First-principles data

Zn2GaTaN4 [I-4] | r2SCAN | net moment: 0.00 μB per atom
InO(OH) [Pmn21] | r2SCAN (remark: without LO-TO splitting) | top optical phonon: 2665 cm⁻¹